Crystal  Space group  Method  Result
Mg2LiSbP  #63  DFT-LDA  magnetic moment per atom 0.0 μB/atom
Hg2WO4  P21/c  HSE  calculated direct band gap 3.74 eV; bandgap calculated with spin–orbit coupling (SOC) 3.58 eV; mass density 7.77 g cm⁻³; decomposition energy ΔEd (compound minus competing phases) 8 meV per atom
YNa2O2F  #164  evGW0 from r2SCAN  Eg^dir (evGW₀) 7.43 eV
niobium selenide NbSe5  #63  r²SCAN  spectral bandwidth of optical hyperbolicity 0.06 eV; C* value in CIELAB colour space 7; color coordinate L* 67; a* (CIE 1976 L*a*b*) 1; yellowness (b*) 7; smallest principal value of ħω_p 0.80 eV
chalcopyrite MgSiP2  I-42d  HSE  E_form -0.5 eV atom⁻¹
NbLiO2F2  #7  r2SCANh  V/N 11 Å3/atom
YRhB2O6  #155  r2SCAN, at 300 K with vibrations  r2SCAN volume at 300 K including vibrational effects 10.47 Å3/atom
Bi3NbO7  P-1  HSE  calculated direct band gap 3.86 eV; bandgap calculated with spin–orbit coupling (SOC) 3.29 eV; mass density 8.40 g cm⁻³; decomposition energy ΔEd (compound minus competing phases) 1 meV per atom